Computed values

diamond cubic Si in Fd-3m, Sn on Si's site next to interstitial F, net spin 0 μB at charge +1 and 1 μB at charge 0, in a metastable form at charge +1 by DFT (r2SCAN) (remark: it has rearranged away from the named sites; one charge is never the lowest (negative U); the pair isn't bound at some charges; such values missed their lab check) → structural relaxation energy of the q = +1 state from the atomic positions of the q = 0 state 0.08 eV, Huang–Rhys factor in charge state +1, starting from the geometry of charge state 0 7.9, energy of the effective phonon mode at charge +1, 1D configuration coordinate for the +1/0 transition 10 meV, energy of the effective phonon mode at charge 0, 1D configuration coordinate for the +1/0 transition 9 meV, PL band width W(0 K) for hole capture by the 0 state 0.07 eV
beta-Ga2O3 in C2/m, N on O's site next to interstitial H, on the O site with 3 Ga neighbours at a mean 1.87 Å, net spin 0 μB at charge +2 and 1 μB at charge +1, in a metastable form at charge +1 by HISS (remark: a lower electronic state was found; one charge is never the lowest (negative U); the pair isn't bound at some charges; such values missed their lab check) → structural relaxation energy of the q = +2 state from the atomic positions of the q = +1 state 2.72 eV, Huang–Rhys factor in charge state +2, starting from the geometry of charge state +1 32, energy of the effective phonon mode at charge +2, 1D configuration coordinate for the +2/+1 transition 87 meV, energy of the effective phonon mode at charge +1, 1D configuration coordinate for the +2/+1 transition 36 meV
rhombohedral Sb₂Te₃, Tiᵢ defect by hybrid DFT (HSE06) (remark: an unsure finite-size correction; a lower state may be missing; a charge may not be stable; unreliable, as a larger cell changes the relaxation energy greatly; this method missed its lab check on levels) → lattice relaxation energy for electron capture by the +3 charge state 0.05 eV
wurtzite CdSe, As(Se) defect by r2SCAN+rVV10 with HSE06 band edges (remark: unreliable, as a larger cell changes the relaxation energy greatly; this method missed its lab check on levels) → lattice relaxation energy for electron capture by the 0 charge state 0.18 eV
MgO in Fm-3m, Tc on Mg's site, net spin 2 μB at charge +1 and 1 μB at charge 0 by HISS (remark: such values missed their lab check) → structural relaxation energy of the q = +1 state from the atomic positions of the q = 0 state 1.27 eV, Huang–Rhys factor in charge state +1, starting from the geometry of charge state 0 15, energy of the effective phonon mode at charge +1, 1D configuration coordinate for the +1/0 transition 80 meV, structural relaxation energy of the q = 0 state from the atomic positions of the q = +1 state 1.28 eV, Huang–Rhys factor in charge state 0, starting from the geometry of charge state +1 16, energy of the effective phonon mode at charge 0, 1D configuration coordinate for the +1/0 transition 79 meV
3C-SiC in F-43m, O on C's site, net spin 0 μB at charge +2 and 1 μB at charge +1 by DFT (r2SCAN) (remark: such values missed their lab check) → structural relaxation energy of the q = +2 state from the atomic positions of the q = +1 state 0.11 eV, Huang–Rhys factor in charge state +2, starting from the geometry of charge state +1 1.1, energy of the effective phonon mode at charge +2, 1D configuration coordinate for the +2/+1 transition 81 meV, structural relaxation energy of the q = +1 state from the atomic positions of the q = +2 state 0.11 eV, Huang–Rhys factor in charge state +1, starting from the geometry of charge state +2 1.1, energy of the effective phonon mode at charge +1, 1D configuration coordinate for the +2/+1 transition 79 meV
α-Al₂O₃ in R-3c, rhombohedral, La(Al) defect, total spin moment of 1 μB in the +1 charge state and 0 μB in the 0 charge state by DFT (r2SCAN) (remark: from an extrapolated curve; such values missed their lab check) → structural relaxation energy of the q = +1 state from the atomic positions of the q = 0 state 0.60 eV, Huang–Rhys factor in charge state +1, starting from the geometry of charge state 0 9.0
bixbyite In₂O₃ in Ia-3, cubic, C(O) defect, net spin moment: 1 μB for charge +5, 0 μB for charge +4, metastable defect configuration for charge +4 by DD-r2SCAN (remark: it has rearranged away from the named sites; one charge is never the lowest (negative U); the same atoms are lower as another defect; an unsure charge correction; such values missed their lab check) → structural relaxation energy of the q = +5 state from the atomic positions of the q = +4 state 0.87 eV, Huang–Rhys factor in charge state +5, starting from the geometry of charge state +4 45, energy of the effective phonon mode at charge +5, 1D configuration coordinate for the +5/+4 transition 15 meV, energy of the effective phonon mode at charge +4, 1D configuration coordinate for the +5/+4 transition 16 meV
alpha-quartz O₂Si in P3₂21, trigonal, Liᵢ-C(O) associate, net spin moment: 2 μB for charge +1, 1 μB for charge 0, metastable defect configuration for charge +1 by HISS (remark: the pair isn't bound at some charges; such values missed their lab check) → structural relaxation energy of the q = +1 state from the atomic positions of the q = 0 state 1.49 eV, Huang–Rhys factor in charge state +1, starting from the geometry of charge state 0 27, energy of the effective phonon mode at charge +1, 1D configuration coordinate for the +1/0 transition 48 meV, structural relaxation energy of the q = 0 state from the atomic positions of the q = +1 state 1.58 eV, Huang–Rhys factor in charge state 0, starting from the geometry of charge state +1 25, energy of the effective phonon mode at charge 0, 1D configuration coordinate for the +1/0 transition 55 meV
GaSb, Ti(Ga) defect, total spin moment of 1 μB in the 0 charge state and 2 μB in the -1 charge state by DD-r2SCAN (remark: such values missed their lab check) → structural relaxation energy of the q = 0 state from the atomic positions of the q = -1 state 0.05 eV, Huang–Rhys factor in charge state 0, starting from the geometry of charge state -1 3.5, energy of the effective phonon mode at charge 0, 1D configuration coordinate for the 0/-1 transition 14 meV, structural relaxation energy of the q = -1 state from the atomic positions of the q = 0 state 0.05 eV, Huang–Rhys factor in charge state -1, starting from the geometry of charge state 0 3.4, energy of the effective phonon mode at charge -1, 1D configuration coordinate for the 0/-1 transition 14 meV
beta-N₄Si₃ in P6₃/m, hexagonal, v(N)-Hf(Si) associate, N site in a shell of 3 Si, mean radius 1.74 Å, charge states -1 and -2 with net moments of 0 μB and 1 μB respectively, the -1 state being metastable by HISS (remark: such values missed their lab check) → structural relaxation energy of the q = -1 state from the atomic positions of the q = -2 state 0.69 eV, Huang–Rhys factor in charge state -1, starting from the geometry of charge state -2 13, energy of the effective phonon mode at charge -1, 1D configuration coordinate for the -1/-2 transition 43 meV, structural relaxation energy of the q = -2 state from the atomic positions of the q = -1 state 0.67 eV, Huang–Rhys factor in charge state -2, starting from the geometry of charge state -1 13, energy of the effective phonon mode at charge -2, 1D configuration coordinate for the -1/-2 transition 42 meV
ferroelectric orthorhombic HfO₂, Sc(Hf) defect, total spin moment of 1 μB in the 0 charge state and 0 μB in the -1 charge state by DD-r2SCAN (remark: the same atoms are lower as another defect; from an extrapolated curve; such values missed their lab check) → structural relaxation energy of the q = 0 state from the atomic positions of the q = -1 state 1.21 eV, Huang–Rhys factor in charge state 0, starting from the geometry of charge state -1 35
GaN, v(Ga)-Mg(Ga) associate, net spin moment: 0 μB for charge 0, 1 μB for charge -1, metastable defect configuration for charge -1 by HISS (remark: such values missed their lab check) → structural relaxation energy of the q = 0 state from the atomic positions of the q = -1 state 1.15 eV, Huang–Rhys factor in charge state 0, starting from the geometry of charge state -1 25, energy of the effective phonon mode at charge 0, 1D configuration coordinate for the 0/-1 transition 44 meV, structural relaxation energy of the q = -1 state from the atomic positions of the q = 0 state 1.12 eV, Huang–Rhys factor in charge state -1, starting from the geometry of charge state 0 26, energy of the effective phonon mode at charge -1, 1D configuration coordinate for the 0/-1 transition 40 meV
wurtzite AlN in P63mc, Sc on Al's site next to a vacancy of Al, net spin 1 μB at charge -2 and 0 μB at charge -3, in a metastable form at charge -2 by HISS (remark: such values missed their lab check) → structural relaxation energy of the q = -2 state from the atomic positions of the q = -3 state 0.91 eV, Huang–Rhys factor in charge state -2, starting from the geometry of charge state -3 16, energy of the effective phonon mode at charge -2, 1D configuration coordinate for the -2/-3 transition 49 meV, structural relaxation energy of the q = -3 state from the atomic positions of the q = -2 state 0.94 eV, Huang–Rhys factor in charge state -3, starting from the geometry of charge state -2 16, energy of the effective phonon mode at charge -3, 1D configuration coordinate for the -2/-3 transition 52 meV
wurtzite ZnO in P63mc, As on O's site, net spin 0 μB at charge +3 and 1 μB at charge +2 by DFT (r2SCAN) (remark: it has rearranged away from the named sites; the same atoms are lower as another defect; a lower electronic state was found; one charge is never the lowest (negative U); such values missed their lab check) → structural relaxation energy of the q = +3 state from the atomic positions of the q = +2 state 1.24 eV
m-O₂Zr, As(O) defect, oxygen site having 4 zirconium neighbours, mean distance 2.21 Å, excess of spin-up over spin-down worth 1 μB at charge +4 and 0 μB at charge +3 by hybrid DFT (HSE06) (remark: it has rearranged away from the named sites; one charge is never the lowest (negative U); such values missed their lab check) → structural relaxation energy of the q = +4 state from the atomic positions of the q = +3 state 0.85 eV, Huang–Rhys factor in charge state +4, starting from the geometry of charge state +3 20, energy of the effective phonon mode at charge +4, 1D configuration coordinate for the +4/+3 transition 35 meV, structural relaxation energy of the q = +3 state from the atomic positions of the q = +4 state 0.88 eV, Huang–Rhys factor in charge state +3, starting from the geometry of charge state +4 20, energy of the effective phonon mode at charge +3, 1D configuration coordinate for the +4/+3 transition 36 meV